Computed values

When Ca2FePt4Ge3 (P-4m2) is calculated with r²SCAN + spin-orbit coupling, the magnetic anisotropy energy density is -3.18 MJ/m³, the magnetocrystalline energy is -3.6 meV per magnetic atom and the spin magnetization is 0.18 T.
When TlBa₂CuHgO₅ (I4mm) is calculated with r²SCAN+U, the Tl 6s PDOS at EF (states/eV/Tl atom) is 0.23, the Tl 6p PDOS at EF (states/eV/Tl atom) is 0.16, the Ba 5d PDOS at EF (states/eV/Ba atom) is 0.009, the Cu 3d PDOS at EF (states/eV/Cu atom) is 0.22, the Hg 5d PDOS at EF (states/eV/Hg atom) is 0.019 and the O 2p PDOS at EF (states/eV/O atom) is 0.18.